Calculated properties

transition-state theory on CCSD(T)//PBE0-D3(BJ) predicts that the gas-phase reaction SiMe2(OMe)2 + H2O → SiMe2(OH)(OMe) + MeOH (remark: not checked against measurements; the barrier from the reactants' complex may be much higher) has a log10 of the reaction frequency per molecule (s⁻¹) in 100 Pa of co-reactant at 200 °C of -10.7, a log10 of the reaction frequency per molecule (s⁻¹) in 100 Pa of co-reactant at 300 °C of -8.5 and a log10 of the reaction frequency per molecule (s⁻¹) in 100 Pa of co-reactant at 400 °C of -6.9.
transition-state theory on ωB97M-V//PBE0-D3(BJ) gives the gas-phase reaction B(OMe)3 + NH3 → B(NH2)(OMe)2 + MeOH (remark: not checked against measurements; the barrier from the reactants' complex may be much higher) a log10 of the reaction frequency per molecule (s⁻¹) in 100 Pa of co-reactant at 200 °C of -9.3, a log10 of the reaction frequency per molecule (s⁻¹) in 100 Pa of co-reactant at 300 °C of -7.2 and a log10 of the reaction frequency per molecule (s⁻¹) in 100 Pa of co-reactant at 400 °C of -5.7.
transition-state theory on CCSD(T)//PBE0-D3(BJ) gives the gas-phase reaction SeBr2 + NH3 → SeBr(NH2) + HBr (remark: not checked against measurements; the barrier from the reactants' complex may be much higher) a log10 of the reaction frequency per molecule (s⁻¹) in 100 Pa of co-reactant at 200 °C of -1.3, a log10 of the reaction frequency per molecule (s⁻¹) in 100 Pa of co-reactant at 300 °C of -0.7 and a log10 of the reaction frequency per molecule (s⁻¹) in 100 Pa of co-reactant at 400 °C of -0.3.
transition-state theory on ωB97M-V gives the gas-phase reaction ZnI2 + H2O → ZnI(OH) + HI (remark: not checked against measurements; the saddle lies below the separated products; the barrier from the reactants' complex may be much higher) a log10 of the reaction frequency per molecule (s⁻¹) in 100 Pa of co-reactant at 200 °C of -5.9, a log10 of the reaction frequency per molecule (s⁻¹) in 100 Pa of co-reactant at 300 °C of -4.1 and a log10 of the reaction frequency per molecule (s⁻¹) in 100 Pa of co-reactant at 400 °C of -2.8.
transition-state theory on r²SCAN-D4//PBE0-D3(BJ) gives the gas-phase reaction In(OiPr)3 + NH3 → In(NH2)(OiPr)2 + iPrOH (remark: not checked against measurements; the saddle lies below the separated products; the reactants first form a complex; the barrier from the reactants' complex may be much higher) a log10 of the reaction frequency per molecule (s⁻¹) in 100 Pa of co-reactant at 200 °C of 6.5, a log10 of the reaction frequency per molecule (s⁻¹) in 100 Pa of co-reactant at 300 °C of 6.1 and a log10 of the reaction frequency per molecule (s⁻¹) in 100 Pa of co-reactant at 400 °C of 5.6.
transition-state theory on r²SCAN-D4//PBE0-D3(BJ) gives the gas-phase reaction RhCl(CO)2 + H2 → RhH(CO)2 + HCl (remark: not checked against measurements; the saddle lies below the separated products; a lower saddle may have been missed; oxidative addition wasn't searched) a log10 of the reaction frequency per molecule (s⁻¹) in 100 Pa of co-reactant at 200 °C of -1.5, a log10 of the reaction frequency per molecule (s⁻¹) in 100 Pa of co-reactant at 300 °C of 0.2 and a log10 of the reaction frequency per molecule (s⁻¹) in 100 Pa of co-reactant at 400 °C of 1.4.
transition-state theory on CCSD(T)//ωB97M-V gives the gas-phase reaction La(OMe)3 + NH3 → La(NH2)(OMe)2 + MeOH (remark: not checked against measurements; the saddle lies below the separated products; the reactants first form a complex; the barrier from the reactants' complex may be much higher) a log10 of the reaction frequency per molecule (s⁻¹) in 100 Pa of co-reactant at 200 °C of -1.6, a log10 of the reaction frequency per molecule (s⁻¹) in 100 Pa of co-reactant at 300 °C of 0.1 and a log10 of the reaction frequency per molecule (s⁻¹) in 100 Pa of co-reactant at 400 °C of 1.2.
transition-state theory on PBE0-D3(BJ) gives the gas-phase reaction TiMe4 + H2S → TiMe3(SH) + CH4 (remark: not checked against measurements; the barrier from the reactants' complex may be much higher) a log10 of the reaction frequency per molecule (s⁻¹) in 100 Pa of co-reactant at 200 °C of -0.4, a log10 of the reaction frequency per molecule (s⁻¹) in 100 Pa of co-reactant at 300 °C of 0.2 and a log10 of the reaction frequency per molecule (s⁻¹) in 100 Pa of co-reactant at 400 °C of 0.7.
transition-state theory on r²SCAN-D4//PBE0-D3(BJ) predicts that the gas-phase reaction InEt3 + H2O → InEt2(OH) + C2H6 (remark: not checked against measurements; the barrier from the reactants' complex may be much higher) has a log10 of the reaction frequency per molecule (s⁻¹) in 100 Pa of co-reactant at 200 °C of 0.6, a log10 of the reaction frequency per molecule (s⁻¹) in 100 Pa of co-reactant at 300 °C of 0.9 and a log10 of the reaction frequency per molecule (s⁻¹) in 100 Pa of co-reactant at 400 °C of 1.2.
transition-state theory on r²SCAN-D4//PBE0-D3(BJ) predicts that the gas-phase reaction Zr(OMe)4 + H2S → Zr(OMe)3(SH) + MeOH (remark: not checked against measurements; the saddle lies below the separated products; the barrier from the reactants' complex may be much higher) has a log10 of the reaction frequency per molecule (s⁻¹) in 100 Pa of co-reactant at 200 °C of 2.9, a log10 of the reaction frequency per molecule (s⁻¹) in 100 Pa of co-reactant at 300 °C of 2.9 and a log10 of the reaction frequency per molecule (s⁻¹) in 100 Pa of co-reactant at 400 °C of 3.0.
transition-state theory on ωB97M-V//PBE0-D3(BJ) gives the gas-phase reaction HfEt4 + H2O → HfEt3(OH) + C2H6 (remark: not checked against measurements; the reactants first form a complex; the barrier from the reactants' complex may be much higher) a log10 of the reaction frequency per molecule (s⁻¹) in 100 Pa of co-reactant at 200 °C of 3.2, a log10 of the reaction frequency per molecule (s⁻¹) in 100 Pa of co-reactant at 300 °C of 2.9 and a log10 of the reaction frequency per molecule (s⁻¹) in 100 Pa of co-reactant at 400 °C of 2.8.
transition-state theory on r²SCAN-D4//PBE0-D3(BJ) gives the gas-phase reaction Ir(iPr-amd)(CO)2 + H2 → IrH(CO)2 + HiPr-amd (iPr-amd: N,N'-diisopropylacetamidinato) (remark: not checked against measurements; the saddle lies below the separated products; oxidative addition wasn't searched) a log10 of the reaction frequency per molecule (s⁻¹) in 100 Pa of co-reactant at 200 °C of -9.5, a log10 of the reaction frequency per molecule (s⁻¹) in 100 Pa of co-reactant at 300 °C of -5.9 and a log10 of the reaction frequency per molecule (s⁻¹) in 100 Pa of co-reactant at 400 °C of -3.8.
transition-state theory on CCSD(T)//PBE0-D3(BJ) predicts that the gas-phase reaction As(OEt)3 + NH3 → As(NH2)(OEt)2 + EtOH (remark: not checked against measurements; the barrier from the reactants' complex may be much higher) has a log10 of the reaction frequency per molecule (s⁻¹) in 100 Pa of co-reactant at 200 °C of -9.1, a log10 of the reaction frequency per molecule (s⁻¹) in 100 Pa of co-reactant at 300 °C of -7.2 and a log10 of the reaction frequency per molecule (s⁻¹) in 100 Pa of co-reactant at 400 °C of -5.8.
transition-state theory on ωB97M(2)//PBE0-D3(BJ) gives the gas-phase reaction In(NEtMe)3 + NH3 → In(NH2)(NEtMe)2 + HNEtMe (remark: not checked against measurements; the saddle lies below the separated products; the reactants first form a complex; the barrier from the reactants' complex may be much higher) a log10 of the reaction frequency per molecule (s⁻¹) in 100 Pa of co-reactant at 200 °C of 4.7, a log10 of the reaction frequency per molecule (s⁻¹) in 100 Pa of co-reactant at 300 °C of 4.2 and a log10 of the reaction frequency per molecule (s⁻¹) in 100 Pa of co-reactant at 400 °C of 3.9.
transition-state theory on PBE0-D3(BJ) predicts that the gas-phase reaction SiPh(OMe)3 + HF → SiF(OMe)3 + C6H6 (remark: not checked against measurements; the barrier from the reactants' complex may be much higher) has a log10 of the reaction frequency per molecule (s⁻¹) in 100 Pa of co-reactant at 200 °C of -10.7, a log10 of the reaction frequency per molecule (s⁻¹) in 100 Pa of co-reactant at 300 °C of -8.5 and a log10 of the reaction frequency per molecule (s⁻¹) in 100 Pa of co-reactant at 400 °C of -6.9.
transition-state theory on ωB97M-V//PBE0-D3(BJ) predicts that the gas-phase reaction Mo(NMe2)4 + H2O → Mo(NMe2)3(OH) + HNMe2 (remark: not checked against measurements; the barrier from the reactants' complex may be much higher) has a log10 of the reaction frequency per molecule (s⁻¹) in 100 Pa of co-reactant at 200 °C of 1.1, a log10 of the reaction frequency per molecule (s⁻¹) in 100 Pa of co-reactant at 300 °C of 1.4 and a log10 of the reaction frequency per molecule (s⁻¹) in 100 Pa of co-reactant at 400 °C of 1.6.
transition-state theory on ωB97M(2)//PBE0-D3(BJ) predicts that the gas-phase reaction Sn(OiPr)4 + NH3 → Sn(NH2)(OiPr)3 + iPrOH (remark: not checked against measurements; the saddle lies below the separated products; the barrier from the reactants' complex may be much higher) has a log10 of the reaction frequency per molecule (s⁻¹) in 100 Pa of co-reactant at 200 °C of 0.5, a log10 of the reaction frequency per molecule (s⁻¹) in 100 Pa of co-reactant at 300 °C of 0.8 and a log10 of the reaction frequency per molecule (s⁻¹) in 100 Pa of co-reactant at 400 °C of 1.1.
transition-state theory on PBE0-D3(BJ)//ωB97M-V predicts that the gas-phase reaction WCl6 + SiH4 → WHCl5 + SiH3Cl (remark: not checked against measurements) has a log10 of the reaction frequency per molecule (s⁻¹) in 100 Pa of co-reactant at 200 °C of -6.3, a log10 of the reaction frequency per molecule (s⁻¹) in 100 Pa of co-reactant at 300 °C of -4.5 and a log10 of the reaction frequency per molecule (s⁻¹) in 100 Pa of co-reactant at 400 °C of -3.1.
transition-state theory on CCSD(T)//PBE0-D3(BJ) gives the gas-phase reaction TiBr4 + HF → TiFBr3 + HBr (remark: not checked against measurements; the barrier from the reactants' complex may be much higher) a log10 of the reaction frequency per molecule (s⁻¹) in 100 Pa of co-reactant at 200 °C of -1.4, a log10 of the reaction frequency per molecule (s⁻¹) in 100 Pa of co-reactant at 300 °C of -0.5 and a log10 of the reaction frequency per molecule (s⁻¹) in 100 Pa of co-reactant at 400 °C of 0.1.
transition-state theory on ωB97M(2)//PBE0-D3(BJ) predicts that the gas-phase reaction AlMe2(OiPr) + NH3 → AlMe2(NH2) + iPrOH (remark: not checked against measurements; the saddle lies below the separated products; the reactants first form a complex; the barrier from the reactants' complex may be much higher) has a log10 of the reaction frequency per molecule (s⁻¹) in 100 Pa of co-reactant at 200 °C of 3.1, a log10 of the reaction frequency per molecule (s⁻¹) in 100 Pa of co-reactant at 300 °C of 3.7 and a log10 of the reaction frequency per molecule (s⁻¹) in 100 Pa of co-reactant at 400 °C of 3.5.
transition-state theory on CCSD(T)//PBE0-D3(BJ) gives the gas-phase reaction OsCp2 + NH3 → OsCp(NH2) + CpH (remark: not checked against measurements; the saddle lies below the separated products; the barrier from the reactants' complex may be much higher) a log10 of the reaction frequency per molecule (s⁻¹) in 100 Pa of co-reactant at 200 °C of -21.9, a log10 of the reaction frequency per molecule (s⁻¹) in 100 Pa of co-reactant at 300 °C of -16.8 and a log10 of the reaction frequency per molecule (s⁻¹) in 100 Pa of co-reactant at 400 °C of -13.8.
transition-state theory on PBE0-D3(BJ) predicts that the gas-phase reaction Mg(dmap)2 + H2O → Mg(OH)(dmap) + Hdmap (dmap: 1-dimethylamino-2-propoxo) (remark: not checked against measurements; the saddle lies below the separated products; the reactants first form a complex; the barrier from the reactants' complex may be much higher) has a log10 of the reaction frequency per molecule (s⁻¹) in 100 Pa of co-reactant at 200 °C of 2.3, a log10 of the reaction frequency per molecule (s⁻¹) in 100 Pa of co-reactant at 300 °C of 3.7 and a log10 of the reaction frequency per molecule (s⁻¹) in 100 Pa of co-reactant at 400 °C of 4.7.
transition-state theory on ωB97M(2)//PBE0-D3(BJ) gives the gas-phase reaction TaBr5 + SiH4 → TaHBr4 + SiH3Br (remark: not checked against measurements) a log10 of the reaction frequency per molecule (s⁻¹) in 100 Pa of co-reactant at 200 °C of -5.2, a log10 of the reaction frequency per molecule (s⁻¹) in 100 Pa of co-reactant at 300 °C of -3.8 and a log10 of the reaction frequency per molecule (s⁻¹) in 100 Pa of co-reactant at 400 °C of -2.8.
transition-state theory on CCSD(T)//PBE0-D3(BJ) gives the gas-phase reaction NiCl2 + NH3 → NiCl(NH2) + HCl (remark: not checked against measurements; the saddle lies below the separated products; the program warned about an electronic state; a large T1 diagnostic; the barrier from the reactants' complex may be much higher) a log10 of the reaction frequency per molecule (s⁻¹) in 100 Pa of co-reactant at 200 °C of -1.5, a log10 of the reaction frequency per molecule (s⁻¹) in 100 Pa of co-reactant at 300 °C of -0.5 and a log10 of the reaction frequency per molecule (s⁻¹) in 100 Pa of co-reactant at 400 °C of 0.3.
transition-state theory on ωB97M-V//PBE0-D3(BJ) predicts that the gas-phase reaction Ir(acac)(CO)2 + H2 → IrH(CO)2 + Hacac (acac: acetylacetonato) (remark: not checked against measurements; the saddle lies below the separated products; oxidative addition wasn't searched) has a log10 of the reaction frequency per molecule (s⁻¹) in 100 Pa of co-reactant at 200 °C of -9.6, a log10 of the reaction frequency per molecule (s⁻¹) in 100 Pa of co-reactant at 300 °C of -7.1 and a log10 of the reaction frequency per molecule (s⁻¹) in 100 Pa of co-reactant at 400 °C of -5.4.
transition-state theory on PBE0-D3(BJ) gives the gas-phase reaction Ta(NtBu)(NEtMe)3 + HF → Ta(NtBu)F(NEtMe)2 + HNEtMe (remark: not checked against measurements; the reactants first form a complex; the barrier from the reactants' complex may be much higher) a log10 of the reaction frequency per molecule (s⁻¹) in 100 Pa of co-reactant at 200 °C of 5.7, a log10 of the reaction frequency per molecule (s⁻¹) in 100 Pa of co-reactant at 300 °C of 5.0 and a log10 of the reaction frequency per molecule (s⁻¹) in 100 Pa of co-reactant at 400 °C of 4.6.
transition-state theory on ωB97M-V gives the gas-phase reaction Ir(EtCp)(cod) + NH3 → Ir(NH2)(cod) + EtCpH (cod: 1,5-cyclooctadiene) (remark: not checked against measurements; the saddle lies below the separated products; a species has a lower, rearranged form; the barrier from the reactants' complex may be much higher) a log10 of the reaction frequency per molecule (s⁻¹) in 100 Pa of co-reactant at 200 °C of -16.6, a log10 of the reaction frequency per molecule (s⁻¹) in 100 Pa of co-reactant at 300 °C of -12.1 and a log10 of the reaction frequency per molecule (s⁻¹) in 100 Pa of co-reactant at 400 °C of -10.0.
transition-state theory on CCSD(T)//PBE0-D3(BJ) predicts that the gas-phase reaction TaEt5 + HF → TaEt4F + C2H6 (remark: not checked against measurements; the reactants first form a complex; the barrier from the reactants' complex may be much higher) has a log10 of the reaction frequency per molecule (s⁻¹) in 100 Pa of co-reactant at 200 °C of 2.2, a log10 of the reaction frequency per molecule (s⁻¹) in 100 Pa of co-reactant at 300 °C of 2.2 and a log10 of the reaction frequency per molecule (s⁻¹) in 100 Pa of co-reactant at 400 °C of 2.2.
transition-state theory on PBE0-D3(BJ) gives the gas-phase reaction RhCl3 + SiH4 → RhHCl2 + SiH3Cl (remark: not checked against measurements; a ground state's spin is unsure; the reactants first form a complex; the products need a change of spin; a lower saddle may have been missed; oxidative addition wasn't searched; at the collision or kT/h limit) a log10 of the reaction frequency per molecule (s⁻¹) in 100 Pa of co-reactant at 300 °C of 6.8 and a log10 of the reaction frequency per molecule (s⁻¹) in 100 Pa of co-reactant at 400 °C of 6.8.
transition-state theory on PBE0-D3(BJ) gives the gas-phase reaction ZnMe2 + NH3 → ZnMe(NH2) + CH4 (remark: not checked against measurements; the barrier from the reactants' complex may be much higher) a log10 of the reaction frequency per molecule (s⁻¹) in 100 Pa of co-reactant at 200 °C of -7.8, a log10 of the reaction frequency per molecule (s⁻¹) in 100 Pa of co-reactant at 300 °C of -5.7 and a log10 of the reaction frequency per molecule (s⁻¹) in 100 Pa of co-reactant at 400 °C of -4.3.
transition-state theory on ωB97M(2)//PBE0-D3(BJ) gives the gas-phase reaction Nb(NtBu)(NEt2)3 + H2O → Nb(NtBu)(NEt2)2(OH) + HNEt2 (remark: not checked against measurements; the reactants first form a complex; the barrier from the reactants' complex may be much higher) a log10 of the reaction frequency per molecule (s⁻¹) in 100 Pa of co-reactant at 200 °C of 1.7, a log10 of the reaction frequency per molecule (s⁻¹) in 100 Pa of co-reactant at 300 °C of 1.7 and a log10 of the reaction frequency per molecule (s⁻¹) in 100 Pa of co-reactant at 400 °C of 1.7.
transition-state theory on CCSD(T)//PBE0-D3(BJ) predicts that the gas-phase reaction HfCp2Me2 + H2O → HfCp2Me(OH) + CH4 (remark: not checked against measurements; the barrier from the reactants' complex may be much higher) has a log10 of the reaction frequency per molecule (s⁻¹) in 100 Pa of co-reactant at 200 °C of -2.7, a log10 of the reaction frequency per molecule (s⁻¹) in 100 Pa of co-reactant at 300 °C of -2.0 and a log10 of the reaction frequency per molecule (s⁻¹) in 100 Pa of co-reactant at 400 °C of -1.4.